First-principles data

hybrid DFT (HSE06) run on Ni5Tl (space group Cmmm) (remark: doubtful: the cell isn't fully relaxed) finished: volume per atom = 13.4 Å³ per atom
DFT (r2SCAN) run on MgAu₂F₈ (space group C2/m), (001) biaxial strain, ε = -3% finished: calculated direct band gap = 2.214 eV
DFT (PBEsol) run on InAl₄BSb₆ (space group P3m1) finished: elastic modulus C44 = 25.42 GPa, VRH Poisson's ratio = 0.283, empirically estimated Vickers hardness = 4.190 GPa, longitudinal wave velocity of the polycrystalline aggregate = 4.401 km/s, transverse wave speed cT in a polycrystalline solid = 2.420 km/s, Debye temperature derived from elastic moduli = 264.0 K
r²SCAN+SOC run on Zn₄OTe₃ (space group P4̄3m), (001) biaxial strain, ε = +3% finished: strain energy Es = 9.044 meV atom⁻¹, ⟨σ∥⟩ (tension positive) = 2.031 GPa
DFT (r2SCAN) run on NbCu₂ (space group P6/mmm) finished: unit-cell parameter a = 4.259 angstrom, cell length c = 2.586 angstrom, ρ = 8.990 g/cc, average nearest-neighbor distance = 2.502 angstrom, average distance from Cu to its 11 nearest neighbors = 2.656 angstrom
PET-OMAD-S (machine-learned potential) run on TaHfWMo (space group F-43m) finished: G_VRH = 40.96 GPa, Young's modulus E in the Hill approximation = 114.5 GPa, elastic modulus C11 = 247.8 GPa, elastic modulus C12 = 155.9 GPa, elastic modulus C44 = 37.92 GPa, VRH Poisson's ratio = 0.398
DFT (PBEsol) run on Ti3Cu2Zn (space group P4/mmm) finished: volume per atom = 14.3 Å³ per atom
rev-vdW-DF2 run on Zn2CdHgS4 (space group P-42m) finished: hole effective mass mh* harmonically averaged over directions = 0.226 m0, largest normal-mode wavenumber at the simulation cell's Brillouin-zone center = 293.7 cm-1, E_mix (ref. Cd₃HgS₄ and Zn₃HgS₄, both P4̄3m) = 4.354 meV atom⁻¹